At the r²SCAN level, CrV2MoN4 (P-3m1) (P-3m1 order with 18% unlike pairs) shows a density of 7.225 g/cm³ and a mean distance to the nearest neighbour of 2.062 Å.